* ScIrSbTe5 (C2/m): r²SCAN+rVV10 density 7.20 g/cm³, energy above competing phases 107 meV/atom, cohesive energy 3.92 eV/atom, states at Fermi level 0.19 per eV per atom
* (NH4)5KTa6Cl20 (Cm), (010) surface: r2SCAN meta-GGA surface energy 0.1 J/m2
* Mn4Ni2As (P4/mmm): r2SCAN meta-GGA formation energy -0.2 eV/atom
* Li2GeIrO6 (R3): HSE06 hybrid DFT calculated least direct gap 1.92 eV